According to PBEsol, a carbon-on-oxygen substitution in ceria (CeO2) (Fm-3m, #225) (substitution level 1/32) has a net spin moment of the cell of 2 μB.
According to PBEsol, a sodium-on-calcium substitution in tetragonal CaCsF2H (P4/mmm, #123) (substitution level 1/6) (remark: doubtful: the moment doesn't fit the electron count, so bands are partly filled on this k-mesh) has a net spin moment of the cell of 0.778 μB and a largest spin moment on one atom of 0.194 μB.
According to PBEsol+SOC, a tantalum-on-gallium substitution in GaSb (12.5% Ta doping) (remark: doubtful: the moment doesn't fit the electron count, so bands are partly filled on this k-mesh) has a net spin moment of the cell of 1.627 μB, a largest spin moment on one atom of 0.840 μB and a largest orbital moment on one atom, in size of 0.194 μB.
At the BEEF-vdW level, a bromine-on-oxygen substitution in tetragonal Cs4O4Ru (I4/m, #87) (substitution level 1/16) (remark: not the ground state; doubtful: the moment doesn't fit the electron count, so bands are partly filled on this k-mesh) shows a net spin moment of the cell of 7.64 μB and a largest spin moment on one atom of 1.390 μB.
At the r2SCAN level, an aluminum-on-manganese substitution in cubic H6K2Mn (Fm-3m, #225) (substitution level 1/4) shows a net spin moment of the cell of 10 μB and a largest spin moment on one atom of 2.567 μB.
According to r²SCAN+rVV10, a neutral missing antimony atom (site 2 of 7) in rhombohedral Al6GaSb7 (R3m, #160) (42 atoms per supercell) has a net spin moment of the cell of 1 μB and a largest spin moment on one atom of 0.144 μB.
At the v2-sregTM level, an arsenic-on-carbon substitution in monoclinic AgCNO (P21/m, #11) (substitution level 1/8) shows a net spin moment of the cell of 1 μB and a largest spin moment on one atom of 0.274 μB.
According to r²SCAN+rVV10, a neutral missing niobium atom in tetragonal NbNiO4 (I41md, #109) (36 atoms per supercell) has a net spin moment of the cell of 7 μB and a largest spin moment on one atom of 1.035 μB.
At the r2SCAN level, As substituting for Co in hcp Co (P63/mmc) (1 in 36) (remark: doubtful) shows a net spin moment of the cell of 60.37 μB.
At the r²SCAN+D3(BJ)-ATM level, a silver-on-mercury substitution (site 2 of 4) in trigonal BeHg2Te3 (P3m1, #156) (6.25% Ag doping) (remark: doubtful: the moment doesn't fit the electron count, so bands are partly filled on this k-mesh) shows a net spin moment of the cell of 0.555 μB and a largest spin moment on one atom of 0.056 μB.
At the HSE06 level, a neutral missing phosphorus atom (site 1 of 4) in rhombohedral As4Ga3In5P4 (R3m, #160) (48 atoms per supercell) (remark: doubtful) shows a net spin moment of the cell of 1 μB.
At the PBEsol level, a zinc-on-cobalt substitution in full-Heusler AlCo2Fe (substitution level 1/16) (remark: doubtful) shows a net spin moment of the cell of 38.49 μB.
At the r2SCAN level, a niobium-on-barium substitution in rhombohedral Ba2LaO6Ru (R-3, #148) (substitution level 1/8) (remark: not the ground state) shows a net spin moment of the cell of 9 μB and a largest spin moment on one atom of 1.530 μB.
According to MGGAC, a manganese-on-magnesium substitution in CaIrO3-type GeMgO3 (substitution level 1/6) has a net spin moment of the cell of 4.998 μB and a largest spin moment on one atom of 4.563 μB.
According to LDA, an arsenic-on-tellurium substitution (site 1 of 4) in rhombohedral Cd7Se3Te4 (R3m, #160) (substitution level 1/12) (remark: doubtful) has a net spin moment of the cell of 0.000 μB and a largest spin moment on one atom of 0.000 μB.
At the PBEsol level, a rhenium-on-ruthenium substitution in rhombohedral Ca2LaO6Ru (R-3, #148) (substitution level 1/4) (remark: doubtful) shows a net spin moment of the cell of 7.001 μB.
According to PBEsol, an iodine-on-sulfur substitution in a sheet of FGaS (substitution level 1/12) (remark: doubtful) has a net spin moment of the cell of 0.456 μB and a largest spin moment on one atom of 0.011 μB.
According to PBEsol, a neutral barium interstitial in trigonal AlBaIrO6 (P312, #149) (54 atoms per supercell) (remark: doubtful: the moment doesn't fit the electron count, so bands are partly filled on this k-mesh) has a net spin moment of the cell of 2.541 μB and a largest spin moment on one atom of 0.173 μB.
At the PBEsol level, a neutral iridium interstitial in tetragonal Ir4La2Si3V (P-4m2, #115) (30 atoms per supercell) (remark: doubtful) shows a net spin moment of the cell of 0.000 μB.
According to DD-RSH-CAM, a neutral Mg vacancy (next to 1 As and 3 P) in CaMg2PAs (P3m1) (30-atom cell) (remark: doubtful) has a net spin moment of the cell of 0.500 μB and a largest spin moment on one atom of 0.071 μB.
According to BEEF-vdW, a neutral missing sulfur atom (site 2 of 3) in trigonal Mo3S3Se2Te (P3m1, #156) (36 atoms per supercell) (remark: doubtful) has a net spin moment of the cell of 0.249 μB and a largest spin moment on one atom of 0.082 μB.
At the PBEsol level, Al substituting for Mn in MnSe (I-4m2) (1 in 16) (remark: doubtful: the moment doesn't fit the electron count, so bands are partly filled on this k-mesh) shows a net spin moment of the cell of 4.307 μB and a largest spin moment on one atom of 4.000 μB.
At the PBEsol level, In substituting for Cd (site 1 of 3) in Mg3Cd3Se2Te4 (P3m1) (1 in 9) (remark: doubtful) shows a net spin moment of the cell of 0.074 μB and a largest spin moment on one atom of 0.018 μB.
At the PBEsol level, a zirconium-on-yttrium substitution in monoclinic CuS2Y (P21/c, #14) (substitution level 1/8) (remark: doubtful: the moment doesn't fit the electron count, so bands are partly filled on this k-mesh) shows a net spin moment of the cell of 0.888 μB and a largest spin moment on one atom of 0.323 μB.